Simulation summary

DFT (r2SCAN) predicts that Os4AlSi3 (space group R3, #146) has an energy of formation of -0.39 eV per atom.
DFT-PBEsol predicts that FeIrSb5Te (space group C2/m, #12) has a computed band gap of 0.00 eV.
DFT (r2SCAN) predicts that NaBaTiNbO6 (space group R3m, #160) has an electronic permittivity by r2SCAN of 5.22.
DFT (r2SCAN) predicts that MgZnSbI (space group P-3m1) has a density of 4.92 g/cm³, an energy above competing phases of 26 meV/atom and a cohesive energy of 2.31 eV/atom.
DFT (r2SCAN) gives SmEr9Bi2Pt2Sn7Ge2SiO42 (space group C2/m, #12) a volume of 12.1 Å³ per atom.
r2SCAN+rVV10 predicts that Zn3CoS4 (space group P-43m, #215) has a bulk modulus of 80 GPa.
hybrid DFT (HSE06) predicts that InGa2P3 (space group Imm2, #44) (temperature: 300) has a lattice thermal conductivity along c at 300 K by the Boltzmann equation in HSE06 of 52.04 W/(m K).
Meep, on r2SCAN+D4 with the gap of HSE06 predicts that La2HPO2 (space group Cm) has a wire-grid extinction ratio at 193 nm of 39.2 dB and a wire-grid transmittance at 193 nm of 20 %.